Calculated properties

## InGaZnO4 in the amorphous state, Ga atom (bonded to 5 O; 3.08 Å from the defect) at interstitial H (charge +1; as a hydroxyl; nearest metals Ga at 2.5 Å, In at 2.7 Å, In at 2.8 Å, Ga at 3.1 Å and In at 3.1 Å)
r²SCAN results
remark: such values missed their lab check; a learned potential made the glass; the sign means little, as η is near 1
C_Q(⁷¹Ga): -11.6 MHz
EFG tensor asymmetry: 0.95

## Ga2O3 in the amorphous state, Ga atom (bonded to 5 O; 3.92 Å from the defect) at interstitial H (charge -1; as a hydroxyl; nearest metals Ga at 2.4 Å, Ga at 2.5 Å, Ga at 2.5 Å, Ga at 2.6 Å and Ga at 2.9 Å)
HSE06 on r²SCAN geometries results
remark: such values missed their lab check; a learned potential made the glass; metals trap two of the electrons, and in HSE06 such forms are almost never as stable as charge +1; the sign means little, as η is near 1
C_Q(⁷¹Ga): -14.7 MHz